clean TiN(100) versus NH2/NH-terminated amorphous Si3N4 (4.3 and 4.3 nm⁻², respectively), initial uptake of RuO4 after the inhibitor bis(dimethylamino)dimethylsilane (100 Pa; a layer with a one-molecule gap in each cell wherever it stays), precursor supplied at 10 Pa; transition-state theory on optB88-vdW//r2SCAN+rVV10 (no better than guessing on published processes) (remark: r2SCAN+rVV10 missed its lab check on sticking probabilities; first steps on ideal surfaces, not a film's selectivity; one patch of a glass that a learned potential made; the slab has a lower form; this approach missed its lab check on selectivity; uptake on TiN(100) is rough); log10 of the uptake rate on TiN(100) over that on Si3N4 (150 °C) 7.9; log10 of the uptake rate on TiN(100) over that on Si3N4 (250 °C) 7.3